Computed values

At the rev-vdW-DF2 level, a van der Waals stack of 5 MoS2 sheets in the order AbA, BaB, AcA, CbC, BcB (stacking listed bottom to top, anions in uppercase) (remark: not checked against measurements) shows a mean electrostatic potential at layer 2's atoms minus layer 1's (from the bottom) of 9.0 mV, a mean electrostatic potential at layer 3's atoms minus layer 2's (from the bottom) of -61.7 mV, a mean electrostatic potential at layer 4's atoms minus layer 3's (from the bottom) of -63.5 mV and a mean electrostatic potential at layer 5's atoms minus layer 4's (from the bottom) of -10.3 mV.

According to rev-vdW-DF2 with spin-orbit coupling, a 5-layer stack of BN in Ab Ca Ac Ca Ac stacking (stacking listed bottom to top, anions in uppercase) (remark: not checked against measurements) has a mean electrostatic potential at layer 2's atoms minus layer 1's (from the bottom) of -105.1 mV, a mean electrostatic potential at layer 3's atoms minus layer 2's (from the bottom) of -0.7 mV, a mean electrostatic potential at layer 4's atoms minus layer 3's (from the bottom) of -1.5 mV and a mean electrostatic potential at layer 5's atoms minus layer 4's (from the bottom) of -28.7 mV.

At the rev-vdW-DF2 level, a 5-layer stack of WSe2 in AbA BcB CaC BcB AbA stacking (stacking listed bottom to top, anions in uppercase) (remark: not checked against measurements) shows a mean electrostatic potential at layer 2's atoms minus layer 1's (from the bottom) of -42.7 mV, a mean electrostatic potential at layer 3's atoms minus layer 2's (from the bottom) of -51.4 mV, a mean electrostatic potential at layer 4's atoms minus layer 3's (from the bottom) of 51.4 mV and a mean electrostatic potential at layer 5's atoms minus layer 4's (from the bottom) of 42.7 mV.

At the HSE06 on r²SCAN+rVV10 geometries level, a 4-layer stack of WS2 in AbA CaC AcA CbC stacking (sites lettered from the bottom, anions in capitals) (remark: not checked against measurements) shows a mean electrostatic potential at layer 2's atoms minus layer 1's (from the bottom) of 54.0 mV, a mean electrostatic potential at layer 3's atoms minus layer 2's (from the bottom) of 0.0 mV and a mean electrostatic potential at layer 4's atoms minus layer 3's (from the bottom) of -54.1 mV.

At the optB86b-vdW level, a 5-layer stack of GaSe in AbbA CaaC AbbA CaaC AbbA stacking (stacking listed bottom to top, anions in uppercase) (remark: not checked against measurements) shows a mean electrostatic potential at layer 2's atoms minus layer 1's (from the bottom) of 35.6 mV, a mean electrostatic potential at layer 3's atoms minus layer 2's (from the bottom) of -24.0 mV, a mean electrostatic potential at layer 4's atoms minus layer 3's (from the bottom) of 24.1 mV and a mean electrostatic potential at layer 5's atoms minus layer 4's (from the bottom) of -35.6 mV.

At the r²SCAN+rVV10 level, a 3-layer stack of MoSi2N4 in AbBcBbA BcCaCcB AbBcBbA stacking (stacking listed bottom to top, anions in uppercase) (remark: not checked against measurements) shows a mean electrostatic potential at layer 2's atoms minus layer 1's (from the bottom) of 129.3 mV, an electron transfer upward from layer 1 to layer 2 of -2.63 ×10¹² cm⁻², a mean electrostatic potential at layer 3's atoms minus layer 2's (from the bottom) of -129.3 mV and an electron transfer upward from layer 2 to layer 3 of 2.63 ×10¹² cm⁻².

According to HSE06 on r²SCAN+rVV10 geometries, a 3-layer stack of InSe in AbbA CaaC AbbA stacking (stacking listed bottom to top, anions in uppercase) (remark: not checked against measurements) has a mean electrostatic potential at layer 2's atoms minus layer 1's (from the bottom) of 12.6 mV and a mean electrostatic potential at layer 3's atoms minus layer 2's (from the bottom) of -12.6 mV.

According to r²SCAN+rVV10, a 5-layer stack of GaS in AbbA BccB AbbA BccB AbbA stacking (stacking listed bottom to top, anions in uppercase) (remark: not checked against measurements) has a mean electrostatic potential at layer 2's atoms minus layer 1's (from the bottom) of -4.3 mV, an electron transfer upward from layer 1 to layer 2 of 0.49 ×10¹² cm⁻², a mean electrostatic potential at layer 3's atoms minus layer 2's (from the bottom) of 11.6 mV, an electron transfer upward from layer 2 to layer 3 of -0.54 ×10¹² cm⁻², a mean electrostatic potential at layer 4's atoms minus layer 3's (from the bottom) of -11.6 mV and an electron transfer upward from layer 3 to layer 4 of 0.54 ×10¹² cm⁻².